DFT results

formula, space group, system, theory, remark, result
Ta2Nb6Co, Immm, -, DFT-HSE06, -, DOS near E_F (about ±0.4 eV) 0.751 states/eV per atom; alloy formation enthalpy from the I4/mmm parent compounds Ta8Co and Nb8Co 10.58 meV atom⁻¹
ZrCoGa, P-62m, -, DFT-PBEsol, -, cell volume per atom 15.0 Å³ per atom
B2 FeSi, -, "Bi_{Si}, substitution level 1/16", r2SCAN+SOC, "doubtful: the average over energy may be far from the value at the Fermi level itself, and can even change the other way", DOS near E_F (about ±0.4 eV) 0.647 states/eV per atom
VCoPtPd, I-4m2, "neutral Pt_{Pd}, 32-atom host supercell", DFT-PBEsol, doubtful, DOS near E_F (about ±0.4 eV) 1.045 states/eV per atom; DOS spin polarization near E_F -36.45 %; total spin magnetic moment of the cell 4.437 μB; largest on-site spin moment 1.068 μB
BaAu2(110) surface, I41/amd, t_film = 9.4 Å, N12, -, WF 2.46 eV
Sn5Ge3Si4, P3m1, "As_{Ge} (next to 3 Ge and 1 Sn), substitution level 1/9", r2SCAN+D3(BJ), doubtful, ΔE_sub 0.28 eV
Mo2Sb3, C2/m, -, MACE-MPA-0 (machine-learned potential), -, bulk elastic modulus 130 GPa
ScMnFe2C, P4/mmm, -, HSE12, -, theoretical bandgap energy 0.00 eV
Cs2KRbCa4Bi4, I4mm, -, DFT-r2SCAN, -, ΔE_f -0.90 eV atom⁻¹
LaFe(11-20) surface, R-3m, t_film = 3.9 Å, HSEsol, -, theoretical bandgap energy 0.00 eV
CaYZn4, Immm, "neutral Y vacancy, 24-atom cell, from the pure elements", MACE-MPA-0 (machine-learned potential), -, formation energy 2.57 eV
GaAlPAs, P3m1, -, evGW0@r2SCAN, -, theoretical maximum bandgap in the neighbourhood of the Fermi energy 1.982 eV; theoretical energy gap between occupied and unoccupied states 1.982 eV
RuCoCu2Al6, P3m1, -, BLYP, -, DOS near E_F (about ±0.2 eV) 0.341 states/eV per atom
Ti3Ni2AgAl15, Cm, -, DFT-PBEsol, -, ΔE_f -0.16 eV atom⁻¹
Hf4SbAs2P, P-6m2, "Ag_{Sb}, substitution level 1/4", DFT-PBEsol, -, DOS near E_F (about ±0.4 eV) 0.361 states/eV per atom
β-NiC2O4, -, "Pt_{Ni}, substitution level 1/4", r2SCAN+rVV10, not the ground state, total spin magnetic moment of the cell 6 μB; largest on-site spin moment 1.702 μB
W2SeTe3, Pm, "ultrathin sheet, 1 ML", rVV10, doubtful, WF 4.47 eV
beta-RbCuC2(110) surface, -, t_film = 12.6 Å, DFT-r2SCAN, -, ionization potential 4.47 eV
Cs2TaBr6(0001) surface, P-3m1, t_film = 12.5 Å, DFT-r2SCAN, -, WF 3.43 eV
Sr3FeN3, P63/m, "neutral Li_{i}, pure-element reservoirs, 28-atom supercell", DFT-PBEsol, -, formation energy 1.41 eV
La2Cu2Ga(101) surface, P4/mbm, t_film = 3.5 Å, optB86b-vdW, doubtful: it includes the strain energy of another functional's geometry, surface energy σ 1.20 J m⁻²
MgPSe3, R-3, "sheet, 2 layers", HSEsol, -, ionization potential 6.61 eV
LiBr, -, "(11-20)-cut slab, thickness ~8 Å, F replacing the outermost Br atoms", MS2, -, ionization potential 6.60 eV
Pb3SnSeTe3, Pmm2, -, HISS, -, theoretical maximum bandgap in the neighbourhood of the Fermi energy 0.734 eV; theoretical energy gap between occupied and unoccupied states 0.734 eV